{"formula": "isolated Ni adatom on Co(0001)", "xc": "RPBE", "d_min(adatom–Co) at the saddle point of the lowest-energy hopping path [Å]": 2.27, "Δz from the clean surface's topmost atom, at the saddle point of the hop with the lowest activation energy [Å]": 1.81, "Bader charge in the transition state (TS) of the easiest hop [e]": -0.04, "magnitude of the adatom's Hirshfeld magnetic moment (spin only) at the easiest hop's transition state [Bohr magnetons]": 0.94}
{"formula": "substrate-free HfO2 film 5 cation layers thick, cut parallel to the (111) plane of the monoclinic P21/c crystal", "case": "with 5 H2O taken up on each face per 49 Å² cell", "xc": "r2SCAN+rVV10", "remark": "not checked against measurements", "in-plane surface stress τ in the direction of the 7.26 Å cell vector (positive in tension) [N/m]": 0.07, "tension-positive surface stress at right angles to the cell's 7.26 Å side [N/m]": -0.95, "shear surface stress along the 7.26 Å cell edge (absolute value) [N/m]": 0.71}
{"formula": "Os", "sg": "P63/mmc, hexagonal", "case": "suspended 1.65 nm diameter [10-10]-oriented nanowire, 72 atoms per repeat, 300 K, current along the wire", "xc": "PBEsol on rescaled r2SCAN geometries", "remark": "not checked against measurements; the k-mesh may miscount a channel", "Sharvin conductance at a Fermi-level offset of -0.2 eV [G₀]": 13.0, "Sharvin conductance at a Fermi-level offset of -0.1 eV [G₀]": 13.6, "Sharvin conductance at a Fermi-level offset of +0.1 eV [G₀]": 12.0, "Sharvin conductance at a Fermi-level offset of +0.2 eV [G₀]": 13.0}
{"formula": "one K atom on a free-standing octahedral (1T) ZrS2 monolayer missing one S atom from its upper face", "case": "where it lands from above, in a periodic sheet of 47 atoms", "xc": "r2SCAN+rVV10", "remark": "the spin state depends on the k-mesh", "highest occupied molecular orbital (HOMO) energy with respect to the vacuum on the atom's side of the sheet [eV]": -4.28, "lowest unoccupied level relative to vacuum on the atom side [eV]": -4.19}